First-principles data

With r2SCAN, we obtain for monoclinic Y3Sc4S8 (C2/m) an average Bader volume of Y of 14.3 Å3, an average Bader volume of Sc of 11.1 Å3 and an average Bader volume of S of 27.5 Å3. With r2SCAN+rVV10, we obtain for C12H22N4O2 (Fdd2) an average Bader volume of C of 8.3 Å3, an average Bader volume of H of 6.5 Å3, an average Bader volume of O of 16.9 Å3 and an average Bader volume of N of 13.0 Å3. With r2SCAN+U, we obtain for rhombohedral Ti3NbV2(PO4)6 (R3) an average Bader volume of Ti of 8.0 Å3, an average Bader volume of Nb of 9.1 Å3, an average Bader volume of V of 12.0 Å3, an average Bader volume of P of 2.8 Å3 and an average Bader volume of O of 15.5 Å3. Calculations on monoclinic AgZrVO5 (C2/c) with r2SCAN yield an average Bader volume of Ag of 20.4 Å3, an average Bader volume of Zr of 10.1 Å3, an average Bader volume of V of 7.5 Å3 and an average Bader volume of O of 15.5 Å3.